First-principles data

Zn2CdSe3 (No. 36); DFT-r2SCAN; mean distance from Zn to its 4 nearest neighbours: 2.457 Å
Cd3Zn2Se3Te2 (No. 8); DFT-r2SCAN; mean distance from Zn to its 4 nearest neighbours: 2.572 Å
BeZnCd2SeTe3 (Amm2); DFT-HSE06; mean distance from Zn to its 4 nearest neighbours: 2.597 Å
MgZnSiO4 (No. 36); DFT-HSE06; mean distance from Zn to its 4 nearest neighbours: 2.063 Å
Zn3CdSe4 (Amm2); DFT-HSE06; mean distance from Zn to its 4 nearest neighbours: 2.489 Å
Zn3HgSSe2Te (No. 25); DFT-r2SCAN; mean distance from Zn to its 4 nearest neighbours: 2.498 Å
CdMg3ZnS2Te3 (No. 8); DFT-r2SCAN; mean distance from Zn to its 4 nearest neighbours: 2.488 Å; mean distance from Mg to its 4 nearest neighbours: 2.690 Å
Zn2WO4 (No. 15); DFT-r2SCAN; mean distance from Zn to its 4 nearest neighbours: 2.173 Å
K2MgZnAu2Se4 (C222); DFT-r2SCAN; mean distance from Zn to its 4 nearest neighbours: 2.507 Å
AgZnHgI5 (P1); DFT-r2SCAN; mean distance from Zn to its 4 nearest neighbours: 2.632 Å
HgZnCd2SSe3 (No. 8); DFT-HSE06; mean distance from Zn to its 4 nearest neighbours: 2.466 Å; mean distance from Cd to its 4 nearest neighbours: 2.628 Å